First-principles data

trigonal In3GaN4 (P3m1), neutral In vacancy (site 1 of 3), cell size N_atoms = 32 by LAK -> total spin moment per cell 3 μ_B, largest on-site spin moment 0.564 μ_B
trigonal WMoS3Te (P3m1), Nb atom occupying a W lattice site, biaxially strained by -1.5% in the ordered crystal's own (0001) plane, 1 out of 4 by r2SCAN+rVV10 (remark: doubtful: the moment doesn't fit the electron count, so bands are partly filled on this k-mesh) -> total spin moment per cell 0.875 μ_B, largest on-site spin moment 0.236 μ_B
trigonal CdHgZnS3 (P3m1), Ag atom occupying a Cd lattice site (site 2 of 2), x_Ag = 25% by DFT-PBEsol (remark: doubtful) -> total spin moment per cell 0.001 μ_B, largest on-site spin moment 0.000 μ_B
monoclinic NaHS (P21/m), neutral H vacancy, cell size N_atoms = 36 by DFT (r2SCAN) -> total spin moment per cell 1.001 μ_B, largest on-site spin moment 0.491 μ_B